First-principles data

- 4H-SiC (P6_3mc), Au atom occupying a Si lattice site (Au_Si), 4H polytype, charge +1, spin 1, on the hexagonal site of Si, about Cs symmetry, nucleus: C with 4 Si at 1.88 to 1.89 Å, 2.92 Å from the atom with the most spin: PBEsol on HSE06 geometries (remark: the ground state is unsure) isotropic ¹³C hyperfine coupling a 4.81 MHz, axial ¹³C hyperfine coupling b (A∥ = a + 2b) 1.81 MHz, net spin on the atom (in its Voronoi cell) 0.034 electrons
- diamond (C), Al-vacancy complex (Al_C–V_C), charge -2, spin 1/2, about C2h symmetry, nucleus: C with 4 C at 1.52 to 1.56 Å, 1.52 Å from the atom with the most spin, mean of 4 alike: DD-PBE0 on HSE06 geometries isotropic ¹³C hyperfine coupling a -5.40 MHz, axial ¹³C hyperfine coupling b (A∥ = a + 2b) 1.62 MHz, net spin on the atom (in its Voronoi cell) 0.006 electrons